Formula & System & Functional & Remark & Result \\
\hline
gas-phase reaction Zn(guan)2 → Zn(guan) + guan & guan: N,N'-diisopropyl-2-dimethylamidoguanidinato & a collision-limit estimate on PBE0-D3(BJ) & not checked against measurements & log10 of the upper-bound first-order rate constant (s⁻¹) in the high-pressure limit at 200 °C -18.6; log10 of the upper-bound first-order rate constant (s⁻¹) in the high-pressure limit at 300 °C -11.5; log10 of the upper-bound first-order rate constant (s⁻¹) in the high-pressure limit at 400 °C -6.6 \\
N–Se pair (neutral atoms, isolated) & lowest state found, referenced to the free atoms & scalar-relativistic MP2 & not checked against measurements & interaction potential at an internuclear distance of 0.125 Å 11205.0 eV; interaction potential at an internuclear distance of 0.15 Å 8062.2 eV; interaction potential at an internuclear distance of 0.2 Å 4610.9 eV; interaction potential at an internuclear distance of 0.25 Å 2937.7 eV; interaction potential at an internuclear distance of 0.3 Å 2001.6 eV; interaction potential at an internuclear distance of 0.35 Å 1368.7 eV \\
gaseous TaCl4(O2CH) & - & PBE0-D3(BJ) & - & shortest centre–ligand Ta–Cl bond length 2.263 angstrom; max. Ta-Cl bond length (central atom to ligand) 2.312 angstrom; Ta-L bond length (L bound through O) 2.166 angstrom; partial charge on the central Ta from IAO population analysis 1.45 e; net atomic charge of the central tantalum atom by Bader partitioning 2.75 e \\
amorphous InGaZnO4 (cooled at 3 K/ps) & In atom (bonded to 5 O; 3.21 Å from the defect) at interstitial H (charge -1; as a hydroxyl; nearest metals Ga at 2.4 Å, Ga at 2.4 Å, Zn at 2.5 Å, In at 3.1 Å and In at 3.2 Å) & LAK on r2SCAN geometries & such values missed their lab check, which had only other elements; a learned potential made the glass; metals trap two of the electrons, and in HSE06 such forms are almost never as stable as charge +1; includes a lasting rearrangement of the glass; the sign means little, as η is near 1 & ¹¹⁵In C_Q 106 MHz \\